Computed values

We ran DFT (PBEsol) on tin silicide (Sn$_{11}$Si) (space group Cm) and found that its N(E) within ~0.4 eV of E$_F$ is 0.104 states/eV per atom.